Simulation summary

Crystal & Symmetry & System & Functional & Remark & m_e* [m0] \\
\hline
HgBe4Te5 & I-4, #82 & - & LAK & - & 1.34 \\
Mn2YNbO6 & Cc & - & DFT (PBE) & doubtful & 5.57 \\
Ti2N2O & Cc, #9 & - & DFT (PBE) & doubtful & 1.49 \\
Sc3AlO6 & R-3, #148 & with the lattice vectors of AlIn3O6 & DFT (r2SCAN) & - & 2.95 \\